| crystal | space group | case | functional | E_vac − E_CBM [eV] |
|---|---|---|---|---|
| rhombohedral YOF | R-3m | (0001) surface, ending in F over Y, from the bulk band edges | DFT (r2SCAN) | 1.31 |
| Ca2Fe7O11 (001) | C2/m | O-terminated, with Fe beneath, from the bulk band edges | hybrid DFT (HSE06) | 4.21 |